Simulation summary

thermal ALD of Al3Ti on Al-terminated Al3Ti(110) from Ti(N(CH3)2)4, then AlH3(N(CH3)3), doses: 10 Pa for 2 s then 100 Pa for 10 s, with 5 s purges; a mean-field microkinetic model on rev-vdW-DF2 (worse than guessing on published processes) (remark: this model missed its lab check; the model has no sink for the precursor's carbon, so any that stays limits growth; some by-products' volatility is assumed; saturation is unsure, as dense layers rebuild the surface; the cycles deposit an excess of the co-reactant's metal, with solid AlN favoured; the co-reactant alone keeps depositing its own metal); net Al growth per cycle at 100 °C 160000 atoms/nm²; net Ti growth per cycle at 100 °C 0.00 atoms/nm²